Formula & Space group & Method & Result \\
\hline
monoclinic Ir₃RuCo & C2/m, monoclinic & r²SCAN & C46 -20.1 GPa \\
TaNbRh2Sn2 & Pm & r²SCAN & conduction-band effective mass normal to the (001) plane 0.25 m0; b-axis electron effective mass 0.35 m0; effective mass of electrons along the crystallographic a axis 0.35 m0 \\